Calculated properties

3C-SiC (space group F-43m), In on C's site, charge +2, 3 unpaired electrons by PBEsol (partly with r2SCAN force constants) + T-matrix (remark: not checked against measurements; the defect's scattering is probably a little low; a charged defect's resonance can depend on the cell's size; leaves out scattering by the defect's spin or reorientation; from a small supercell, whose images affect the defect strongly) -> lowest resonance frequency in phonon scattering from the phase shifts, including broad resonances 2.6 THz
ZnInGaO4 (space group R3m), Be on Ga's site, ordered model, charge +1 by HSE06 (partly with r2SCAN force constants) + T-matrix (remark: not checked against measurements; the defect's scattering is probably a little low; a charged defect's resonance can depend on the cell's size; the real, disordered material conducts heat much less well) -> lowest resonance frequency in phonon scattering from the phase shifts, including broad resonances 2.2 THz
beta-Ga2O3 (space group C2/m), interstitial Fe, charge +1, 3 unpaired electrons by HSE06 (partly with r2SCAN force constants) + T-matrix (remark: not checked against measurements; the defect's scattering is probably a little low; a charged defect's resonance can depend on the cell's size; leaves out scattering by the defect's spin or reorientation; rough, as an atom is too loosely held to be harmonic) -> lowest resonance frequency in phonon scattering from the phase shifts, including broad resonances 1.6 THz
cubic diamond (C), substitutional Cl, charge +2, 1 unpaired electron by r2SCAN + T-matrix (remark: not checked against measurements; leaves out scattering by the defect's spin or reorientation) -> lowest resonance frequency in phonon scattering from the phase shifts, including broad resonances 7.8 THz
α-Al2O3, vanadium-for-Al substitution, charge -1, 3 unpaired electrons by HSE06 (partly with r2SCAN force constants) + T-matrix (remark: not checked against measurements; the defect's scattering is probably a little low; a charged defect's resonance can depend on the cell's size; leaves out scattering by the defect's spin or reorientation) -> lowest resonance frequency in phonon scattering from the phase shifts, including broad resonances 11 THz
wurtzite AlN (space group P63mc), Ge-for-Al substitution, charge -1 by r2SCAN + T-matrix (remark: not checked against measurements; the defect's scattering is probably a little low; a charged defect's resonance can depend on the cell's size) -> lowest resonance frequency in phonon scattering from the phase shifts, including broad resonances 2.8 THz
wurtzite GaN (space group P63mc), Li on Ga's site, neutral, 2 unpaired electrons by r2SCAN + T-matrix (remark: not checked against measurements; leaves out scattering by the defect's spin or reorientation; the change in the bonds probably reaches beyond the atoms calculated; sensitive to a small gap between the defect's levels) -> lowest resonance frequency in phonon scattering from the phase shifts, including broad resonances 3.8 THz